harmonic transition-state theory on RPBE//rev-vdW-DF2 run on reaction Mo(N(CH3)2)2* → Mo(CH3NCH2)(N(CH3)2)* + H* on Mo(111) finished: 200 °C forward rate constant, log10(k/s⁻¹) = 8.3, 300 °C forward rate constant, log10(k/s⁻¹) = 9.1, 400 °C forward rate constant, log10(k/s⁻¹) = 9.7, log10 of the reverse rate constant in s⁻¹ at 300 °C, per site at unit coverages = 7.7
PBEsol on HSE06 geometries run on alpha-quartz SiO2 (#154), Cu_i–N_O center, charge -1, spin 1/2, about C1 symmetry, nucleus: O with 2 Si at 1.60 to 1.74 Å and 1 Cu at 2.36 Å, 2.36 Å from the atom with the most spin (remark: this charge is never the stable one) finished: isotropic part of the ¹⁷O hyperfine tensor = -148 MHz, ¹⁷O anisotropic HFCC A_aniso (A∥ = A_iso + 2A_aniso) = -26.0 MHz, nuclear quadrupole coupling constant of ¹⁷O = -4.03 MHz, atomic spin population (Voronoi partitioning) = 0.171 electrons
r²SCAN on HSE06 geometries run on InGaZnO4 (#10), N_O–Al_Zn center, Ga and Zn ordered in rows, charge +1, spin 1/2, on the O site with 2 Ga and 2 Zn at a mean 2.03 Å, about Cs symmetry, nucleus: In with 6 O at 2.15 to 2.23 Å, 3.19 Å from the atom with the most spin finished: indium-115 quadrupole coupling constant eQV_zz/h = 124 MHz, atomic spin population (Voronoi partitioning) = -0.002 electrons
RPBE//rev-vdW-DF2 run on reaction Ru(tmm)(CO)3* → Ru(tmm)(CO)2* + CO* on Ru(0001) precovered with 7.5 H per nm², 1.59 nm² cell, tmm: trimethylenemethane (remark: no saddle, as the path falls straight to the products) finished: E_max of the proposed path vs. gas-phase reactant = -0.68 eV
ωB97M-V/SMD//B3LYP-D4 run on the aqueous cleavage of the Si-O bond of Si(OH)3-OGe(OH)3 (a cluster model of SiGe's oxide) by F⁻, 3 further explicit waters, etchant at 1 mol/L, associative path (remark: this method missed its lab check) finished: activation free energy at 25 °C (largest rise from the reactants or any earlier minimum) = 50.6 kJ mol⁻¹, log10 k (Eyring, per bond, k in s⁻¹, 25 °C, 1 M etchant) = 3.9, base-10 logarithm of the second-order rate constant per bond in L/(mol·s) from the Eyring equation at 25 °C and infinite dilution = 3.9
rev-vdW-DF2//r²SCAN+rVV10 run on amorphous HfO2 with 6.7 OH/nm², reaction Hf(NMe2)4 → HfC8H24N4(H)* (in which the surface's O-H bond parts, with what it took from the surface in brackets; Hf(NMe2)4 = tetrakis(dimethylamido)hafnium) at a full inhibitor layer of (dimethylamino)trimethylsilane (bound by SiMe3(NMe2) + H* → SiC3H9* + C2H7N; 2.5 per nm²), less one molecule per cell,, 1.19 nm² of surface per supercell (remark: not checked against measurements; one patch of a glass that a learned potential made) finished: ΔEr for forming the adsorbed products from the non-interacting reactants = -1.16 eV
r²SCAN+rVV10 run on adsorbate-free Si(001)-(2x1), band of the Si-H stretch of SiH bonded to three Si (one mode per cell) at the reacting site after the step SiH4(g) → SiH3* + H* (at neighbouring atoms of two dimers in one row (bare Si and bare Ge)), computational cell 2.4 nm² in area (remark: the product may have lower forms) finished: vibrational frequency in the harmonic approximation = 2148 1/cm, anharmonicity-corrected wavenumber (Morse model) = 2066 1/cm, harmonic frequency ω of the deuterated analog (D for H) = 1545 1/cm
r²SCAN+rVV10 run on amorphous Al2O3 with 7.2 OH per nm², reaction O-H* + MoCl5 → O-MoCl4* + HCl at a full inhibitor layer of acetic acid (bound by AcOH + OH* → C2H3O2* + H2O; 5.4 per nm²), less one molecule per cell,, 1.11 nm² cell (remark: not checked against measurements; a surface atom is drawn up, over an unknown barrier; one patch of a glass that a learned potential made; the reference layer relaxed to a lower form; the slab has a lower form; the top may be a constrained point on the way into the layer) finished: transition-state level, with the zero of energy at the separated reactants = 1.08 eV, increase in TS energy caused by the inhibitor, relative to the uninhibited surface, each at its best site = 2.40 eV
r²SCAN+rVV10 run on NF3 on clean Co(0001), molecular adsorption, coverage 1.19 nm⁻² (remark: at best metastable, as a reacted form is lower in r2SCAN+rVV10) finished: net Bader charge of the adsorbate = -0.17 e, work function change upon adsorption = -0.24 eV, absolute Hirshfeld spin moment of the adsorbate = 0.06 Bohr magnetons
scalar-relativistic r²SCAN run on an isolated pair of neutral Li and Tl atoms, lowest electronic state found, head-on collision, by centre-of-mass energy (remark: not checked against measurements; lacks spin-orbit coupling, which matters here) finished: minimum interatomic separation R_min in a collision at 1 eV = 1.903 Å, minimum interatomic separation R_min in a collision at 3 eV = 1.667 Å, minimum interatomic separation R_min in a collision at 10 eV = 1.356 Å, minimum interatomic separation R_min in a collision at 30 eV = 1.072 Å, minimum interatomic separation R_min in a collision at 100 eV = 0.790 Å
rev-vdW-DF2 run on single Mo adatom on bare rutile TiO2(110), no reaction with the surface (remark: the same calculation in r2SCAN+rVV10 missed its lab check; depends on the slab's thickness) finished: adsorption energy relative to the isolated gas-phase atom (positive = exothermic) = 3.04 eV
HSE06 on r²SCAN geometries run on amorphous In-Ga-Zn oxide (In:Ga:Zn = 3:2:1), In atom (bonded to 5 O at 2.07 to 2.18 Å) (the lower in coupling of 2 such), defect-free, quenched sample 1 (remark: such values missed their lab check, which had only other elements; a learned potential made the glass) finished: ¹¹⁵In NMR quadrupolar coupling parameter C_Q = 186 MHz